Os (P6<sub>3</sub>/mmc, #194), F interstitial defect, HF and H<sub>2</sub> partial pressures of 1 bar each, compound formation neglected by RPBE on rescaled r2SCAN geometries (remark: not checked against measurements) => log10 of the fluorine solubility (atoms per host atom) at 100 °C -113.9, log10 of the fluorine solubility (atoms per host atom) at 400 °C -65.4, log10 of the fluorine solubility (atoms per host atom) at 800 °C -42.8